Compound & System & Functional & Remark & Lower bound of log10 of the oxidized-W-to-SiO2 uptake-rate ratio at 150 °C & Lower bound of log10 of the oxidized-W-to-SiO2 uptake-rate ratio at 250 °C & Lower bound of log10 of the oxidized-W-to-SiO2 uptake-rate ratio at 350 °C & Upper bound of the log10 uptake-rate ratio of oxidised W to SiO2 at 150 °C & Upper bound of the log10 uptake-rate ratio of oxidised W to SiO2 at 250 °C & Upper bound of the log10 uptake-rate ratio of oxidised W to SiO2 at 350 °C \\
\hline
amorphous WO3 with 4.1 OH per nm² (a model of tungsten's native oxide) versus amorphous SiO2 with 4.1 OH per nm² & initial uptake of Mo(C6H6)2 with no inhibitor, precursor at 10 Pa & transition-state theory on HSE06-D3(BJ)//r2SCAN+rVV10 (no better than guessing on published processes) & r2SCAN+rVV10 missed its lab check on sticking probabilities; first steps on ideal surfaces, not a film's selectivity; one patch of a glass that a learned potential made; the limits are for a further step that takes 1 s or no time; the slab has a lower form; this approach missed its lab check on selectivity; uptake on SiO2 may be too low; uptake on oxidised W is rough & 0.0 & 0.0 & 0.1 & 8.5 & 7.9 & 8.9 \\